Compound	Symmetry	Case	Method	Remark	Result
Mn2FeAl3	C2/m	(101) facet	r2SCAN meta-GGA	-	work function 4.55 eV
Ca2Bi10O17	P1	-	r2SCAN+rVV10	-	calculated band gap 2.82 eV
RbHS3	P21	-	a learned potential, harmonic, on a structure that the potential relaxed and DFT didn't	-	lowest optical phonon at Γ (negative if imaginary) by a learned potential 36 cm⁻¹; highest phonon at Γ without the LO shift by a learned potential 2248 cm⁻¹; lowest phonon among the waves that double the cell (negative if imaginary) by a learned potential 24 cm⁻¹; most imaginary phonon (negative, or 0 if there is none) by a learned potential 0 cm⁻¹; top of the phonon spectrum by a learned potential 2293 cm⁻¹; mean phonon frequency by a learned potential 389 cm⁻¹
Sn6Te5	C2/m	-	r2SCAN+rVV10	-	net magnetic moment 0.00 μB/atom
ordered ZnTe0.8Se0.2	P3m1	-	MPB, on r2SCAN+rVV10 with the gap of HSE06	-	shortest wavelength at which a waveguide's dispersion is anomalous 911 nm
La2Sc2Si2O	I4/mmm	gap: HSE06	PBEsol, with independent particles	-	thickness for an optical density of 3 at 193 nm 46 nm; film's refractive index n at 193 nm 1.39; film's extinction coefficient k at 193 nm 2.36
Hf6In2N	P-3m1	(10-10) facet	r2SCAN meta-GGA	-	surface energy 1.58 J/m2
Zr2ZnAs	P4/nmm	-	r2SCAN meta-GGA	-	lowest plasma frequency of any direction 2.04 eV; highest plasma frequency of any direction 4.08 eV; plasma frequency along a 4.08 eV; plasma frequency along b 4.08 eV; plasma frequency along c 2.04 eV; root-mean-square Fermi velocity 3.54 10⁵ m/s
K3ThF7	Cm	-	r2SCAN meta-GGA	-	formation energy -3.70 eV/atom
1T-silicon ditelluride	-	(01-13) facet	r2SCAN+rVV10	-	surface energy 0.18 J/m2
CuNiMnO4	Imma	-	r2SCAN+U	the magnetic order is undecided	largest atomic moment 2.66 μB; magnetisation 0.00 T; lead of parallel spins over the best other order -57 meV per magnetic atom
FeCo3B4	Pm	-	r2SCAN meta-GGA	-	bulk modulus 294 GPa
Cu4TiTe4	P-43m	-	HSE06 hybrid DFT	-	calculated least direct gap 1.72 eV
silicon monoselenide (SiSe)	Cmc21	temperature: 300	HSE06+D3	-	lattice thermal conductivity in its best direction at 300 K by the Boltzmann equation in HSE06 18.27 W/(m K); mean lattice thermal conductivity with one isotope of each element at 300 K by the Boltzmann equation in HSE06 11.94 W/(m K); share of the heat-carrying phonons' scattering that is by four-phonon collisions at 300 K by the Boltzmann equation in HSE06 16.0 %; free path beyond which half of the heat is carried at 300 K by the Boltzmann equation in HSE06 28.4 nm; lattice thermal conductivity along a at 300 K by the Boltzmann equation in HSE06 18.27 W/(m K); lattice thermal conductivity along b at 300 K by the Boltzmann equation in HSE06 1.70 W/(m K)
Gd3YV4O16	C222	(011) facet	r2SCAN+U	-	ionization energy 7.52 eV
CaIn	I4/mmm	(112) facet	r2SCAN+rVV10	-	surface energy 0.86 J/m2